{"formula": "KIO₂F₂", "sg": "No. 29", "case": "(100)-oriented surface, film thickness 12.4 Å", "xc": "DFT-HSE06", "calculated Eg^dir [eV]": 5.822}
{"formula": "PtSe2Br2", "sg": "C2/m", "case": "sheet, 3 layers", "xc": "GW (G0W0@r2SCAN)", "calculated Eg^dir [eV]": 1.921}
{"formula": "Ca₃Sc₂HfAs₆", "sg": "No. 12", "case": "(010)-oriented surface, film thickness 17.7 Å", "xc": "DFT (LDA)", "calculated band-gap energy [eV]": 0.00}
{"formula": "Nb₄AlSiC₂", "sg": "No. 187", "case": "(112̄0)-oriented surface, film thickness 7.8 Å", "xc": "DFT-r2SCAN", "surface energy [J m-2]": 2.57}
{"formula": "monoclinic AlNbO4", "sg": "C2/m", "case": "Fe substituting for Al, 25% Fe", "xc": "PBEsol+DMFT", "max. long-lived d moment (PM state) [μB]": 4.675, "largest equal-time local magnetic moment of any d shell [μB]": 4.705}
{"formula": "Sr₃Zn₂Sn₂", "sg": "No. 71", "case": "neutral tin interstitial, 35 atoms per supercell", "xc": "DFT-r2SCAN", "maximum change in position of a host atom [angstrom]": 2.986}
{"formula": "Sr₂Cu₂SbAs", "sg": "No. 74", "xc": "SevenNet-l3i5 (machine-learned potential)", "highest Γ-point phonon frequency of the simulation cell [cm^-1]": 154.4, "enthalpy of mixing ΔH_mix from the P4/nmm end members SrCuAs and SrCuSb [meV atom⁻¹]": 14.20}
{"formula": "TaVPt6", "sg": "P4/mmm", "case": "neutral V-on-Ta antisite, 32-atom cell", "xc": "PBEsol+DMFT", "max. long-lived d moment (PM state) [μB]": 2.016, "largest equal-time local magnetic moment of any d shell [μB]": 2.529}
{"formula": "Cd₂HgS₂Te", "sg": "No. 44", "case": "neutral sulfur antisite on the tellurium site, relative to the pure elements, supercell of 30 atoms", "xc": "SevenNet-0 (machine-learned potential)", "defect formation energy [eV]": -0.09}
{"formula": "Ba2Sn3S8", "sg": "C2/m", "case": "Se substituting for S (site 2 of 3), 1 in 16", "xc": "DFT-r2SCAN", "energy of substitution [eV]": 0.17}
{"formula": "PtAu", "sg": "No. 65", "case": "(100)-oriented surface, film thickness 9.7 Å", "xc": "DFT-r2SCAN", "WF [eV]": 4.96}
{"formula": "MnGaGe", "sg": "No. 129", "case": "lithium incorporated on the gallium sublattice, substitution level 1/8", "xc": "DFT-HSE06", "energy of substitution [eV]": -0.31}
{"formula": "CoGa2Al6", "sg": "P31m", "case": "neutral Ga vacancy, 54-atom cell", "xc": "DFT-PBEsol", "density of electronic states g(E) within roughly 0.4 eV on either side of the Fermi level [states/eV per atom]": 0.353}
{"formula": "Li₂CaGe", "sg": "No. 225", "case": "zinc incorporated on the lithium sublattice, substitution level 1/32", "xc": "DFT-PBEsol", "energy of substitution [eV]": 0.82}
{"formula": "TaSn₃S₄Se₄", "sg": "No. 10", "case": "bromine incorporated on the selenium sublattice (next to 3 Sn), substitution level 1/8", "xc": "r2SCAN+D3(BJ)", "density of electronic states g(E) within roughly 0.4 eV on either side of the Fermi level [states/eV per atom]": 0.268}
{"formula": "In₃AlP₃As", "sg": "No. 25", "xc": "r2SCAN+rVV10", "calculated max. energy gap near EF [eV]": 1.239, "calculated E_gap (HOMO-LUMO) [eV]": 1.239}